ZnSe₁₋ₓOₓ (x = 0.036) (#216), random solid solution; DFT (r2SCAN); average Zn–Se bond length: 2.45 Å; average Zn–O bond length: 2.06 Å
Zr₆Fe₀.₇₅Pt₀.₂₅Sb₂ (#189), random solid solution; DFT (r2SCAN); average Zr–Fe bond length: 2.61 Å; average Zr–Pt bond length: 2.72 Å
CrₓMn₁₋ₓB₄ (x = 0.75) (#58), random solid solution; DFT (r2SCAN); average Cr–B bond length: 2.16 Å; average Mn–B bond length: 2.16 Å
PbₓMn₁₋ₓSe (x = 0.75) (#225), random solid solution; r²SCAN+rVV10; average Pb–Se bond length: 3.06 Å; average Mn–Se bond length: 2.83 Å
Sc0.877In0.123N (Fm-3m), random alloy; DFT (r2SCAN); average Sc–N bond length: 2.25 Å; average In–N bond length: 2.31 Å
Cu₂ZnGe₀.₁₂₅Sn₀.₈₇₅S₄ (#121), random solid solution; DFT (r2SCAN); average Ge–S bond length: 2.28 Å; average Sn–S bond length: 2.44 Å
PbₓBa₁₋ₓS (x = 0.491) (#225), random solid solution; r²SCAN+rVV10; average Pb–S bond length: 3.05 Å; average Ba–S bond length: 3.14 Å
Pt(Se₁₋ₓSₓ)₂ (x = 0.3715) (#164), random solid solution; r²SCAN+rVV10; average Pt–Se bond length: 2.50 Å; average Pt–S bond length: 2.41 Å
Cu₂Hg₀.₇₅Co₀.₂₅GeS₄ (#121), random solid solution; DFT (r2SCAN); average Hg–S bond length: 2.56 Å; average Co–S bond length: 2.31 Å
Y0.933Ru0.067N (Fm-3m), random alloy; DFT (r2SCAN); average Y–N bond length: 2.43 Å; average Ru–N bond length: 2.34 Å
(GdₓDy₁₋ₓ)₂O₃ (x = 0.25) (#206), random solid solution; DFT (r2SCAN); average Gd–O bond length: 2.32 Å; average Dy–O bond length: 2.28 Å
AlₓB₁₋ₓAs (x = 0.923) (#216), random solid solution; DFT (r2SCAN); average Al–As bond length: 2.45 Å; average B–As bond length: 2.17 Å
HfₓZr₁₋ₓSe₂ (x = 0.741) (#164), random solid solution; r²SCAN+rVV10; average Hf–Se bond length: 2.67 Å; average Zr–Se bond length: 2.69 Å
Cu2Zn0.25Fe0.75SnS4 (I-42m), random alloy; DFT (r2SCAN); average Zn–S bond length: 2.34 Å; average Fe–S bond length: 2.31 Å
Sr₂V₀.₆₂₅Ti₀.₃₇₅O₄ (#139), random solid solution; r²SCAN+U; average V–O bond length: 1.94 Å; average Ti–O bond length: 1.96 Å
CuInₓSc₁₋ₓO₂ (x = 0.733) (#166), random solid solution; DFT (r2SCAN); average In–O bond length: 2.18 Å; average Sc–O bond length: 2.13 Å
Cu₂Hg₀.₇₅Mn₀.₂₅GeS₄ (#31), random solid solution; DFT (r2SCAN); average Hg–S bond length: 2.57 Å; average Mn–S bond length: 2.44 Å
(GdₓY₁₋ₓ)₂WO₆ (x = 0.625) (#19), random solid solution; DFT (r2SCAN); average Gd–O bond length: 2.37 Å; average Y–O bond length: 2.34 Å
(NiₓMg₁₋ₓ)₂GeO₄ (x = 0.25) (#227), random solid solution; r²SCAN+U; average Ni–O bond length: 2.07 Å; average Mg–O bond length: 2.06 Å
MoSeS (#194), random solid solution; r²SCAN+rVV10; average Mo–Se bond length: 2.53 Å; average Mo–S bond length: 2.41 Å
Cu₃Sb₀.₂₅Fe₀.₇₅S₄ (#121), random solid solution; DFT (r2SCAN); average Sb–S bond length: 2.42 Å; average Fe–S bond length: 2.24 Å
AlₓZr₁₋ₓB₂ (x = 0.25) (#191), random solid solution; DFT (r2SCAN); average Al–B bond length: 2.50 Å; average Zr–B bond length: 2.53 Å
FeₓLa₁₋ₓPd₃ (x = 0.25) (#221), random solid solution; DFT (r2SCAN); average Fe–Pd bond length: 2.81 Å; average La–Pd bond length: 2.95 Å
MnCaSiO₄ (#62), random solid solution; r²SCAN+U; average Mn–O bond length: 2.25 Å; average Ca–O bond length: 2.34 Å
BaMoₓW₁₋ₓO₄ (x = 0.1) (#88), random solid solution; DFT (r2SCAN); average Mo–O bond length: 1.77 Å; average W–O bond length: 1.78 Å
CdₓZn₁₋ₓGeAs₂ (x = 0.25) (#122), random solid solution; r²SCAN+rVV10; average Cd–As bond length: 2.60 Å; average Zn–As bond length: 2.45 Å
Co₂MnSi₀.₇₅Sn₀.₂₅ (#225), random solid solution; DFT (r2SCAN); average Co–Si bond length: 2.43 Å; average Co–Sn bond length: 2.54 Å
Ca(VₓSc₁₋ₓ)₂O₄ (x = 0.125) (#14), random solid solution; r²SCAN+U; average V–O bond length: 2.07 Å; average Sc–O bond length: 2.12 Å
GeₓPb₁₋ₓSe (x = 0.938) (#62), random solid solution; r²SCAN+rVV10; average Ge–Se bond length: 2.56 Å; average Pb–Se bond length: 2.86 Å
Ca₃GeO₀.₇₅N₀.₂₅ (#221), random solid solution; DFT (r2SCAN); average Ca–O bond length: 2.37 Å; average Ca–N bond length: 2.34 Å
Sr₂Mo₀.₂₅Fe₀.₇₅O₄ (#71), random solid solution; r²SCAN+U; average Mo–O bond length: 1.91 Å; average Fe–O bond length: 1.99 Å
Ca₁₋ₓLaₓ (x = 0.254) (#225), random solid solution; DFT (r2SCAN); average Ca–Ca nearest-neighbor distance: 3.90 Å; average Ca–La bond length: 3.92 Å; average La–La nearest-neighbor distance: 3.68 Å